With HSE06 ΔSCF on r2SCAN+rVV10 geometries, we obtain for a surface Ti atom (bonded to 5 O, and to O of the adsorbate; 1.6 Å below the adsorbate-free surface's top heavy atom; Ti-O 1.69 to 2.60 Å, Ti-adsorbate O 2.02 Å) beside the adsorbed product of the step OH* + MeSO3H → O3SMe* + H2O on OH-terminated anatase TiO2(001) (4.7 terminal OH nm⁻²) (adsorbate coverage of 0.78 per nm²) (remark: its lab check passed, but had no case like this; the real surface's full reconstruction is left out; the product may have lower forms; less sure for a transition metal in a compound) a core-level Ti 2p3/2 binding-energy shift (relative to the substrate's own line) of -0.43 eV.